## rutile tin dioxide, +0.8% uniaxial strain along [001]
GGA-PBEsol results
E_strain: 0.695 meV/atom
stress along the uniaxial loading direction (positive for tension): 2.376 GPa

## InN5Sc4 (space group #71), +1.2% uniaxial strain along [001]
PET-MAD-S 1.6 (machine-learned potential) results
E_strain: 1.830 meV/atom
stress along the uniaxial loading direction (positive for tension): 4.129 GPa

## AlCuNi (space group #156), +3.6% biaxial strain in the (10-10) plane
EAM (force field) results
E_strain: 11.19 meV/atom
mean biaxial stress (tension positive): 3.865 GPa

## Au6CdLi (space group #123), +3% shear strain between [110] and [001]
SevenNet-0 (machine-learned potential) results
E_strain: 0.251 meV/atom
tangential stress: 0.164 GPa

## graphite (C) (space group P63/mmc), +1% biaxial strain in the (0001) plane, other dimensions held
r²SCAN+rVV10 results
E_strain: 6.290 meV/atom
mean biaxial stress (tension positive): 12.40 GPa

## MoN3TaW (space group #146), +4.5% biaxial strain in the (0001) plane
GGA-PBEsol results
E_strain: 82.22 meV/atom
mean biaxial stress (tension positive): 26.78 GPa

## Ba2TiSnO6 (space group Amm2), +0.8% uniaxial strain along [001]
rigid-ion Morse (force field) results
remark: doubtful
E_strain: 0.613 meV/atom
stress along the uniaxial loading direction (positive for tension): 1.825 GPa

## Si7C (space group P-43m), +5.4% shear strain between [110] and [001]
PET-OMat-S (machine-learned potential) results
E_strain: 11.97 meV/atom
tangential stress: 3.978 GPa

## C2KLaO6 (space group #8), -1.5% biaxial strain in the (001) plane
GGA-PBEsol results
E_strain: 1.970 meV/atom
mean biaxial stress (tension positive): -1.360 GPa

## GaIn3N4 (space group #6), +1.5% biaxial strain in the (001) plane
GGA-PBE results
E_strain: 4.549 meV/atom
mean biaxial stress (tension positive): 3.335 GPa

## GeSi2N4 (space group Cc), -2% biaxial strain in the (001) plane
GFN1-xTB (tight binding) results
E_strain: 9.737 meV/atom
mean biaxial stress (tension positive): -7.323 GPa

## CFe6Ga2 (space group #123), -3.6% biaxial strain in the (100) plane
PET-OMat-S (machine-learned potential) results
E_strain: 30.60 meV/atom
mean biaxial stress (tension positive): -12.79 GPa